Computed values

1. Sc5GaN6 [P4/mmm], lattice fixed to that of Sc5InN6: SCAN calculated direct gap Eg,dir 0.617 eV
2. Cd5Hg3S8 [P3m1], ordered P3m1 structure with 25% unlike-atom pairs: DFT-LDA (remark: doubtful: the gap is so narrow that the bands may be crossed or inverted) calculated direct gap Eg,dir 0.132 eV
3. V2CoIrSi2 [P-4m2]: GGA-PBEsol calculated direct gap Eg,dir 0.367 eV
4. In2Ga5Sb7 [R3m]: HSE calculated direct gap Eg,dir 0.280 eV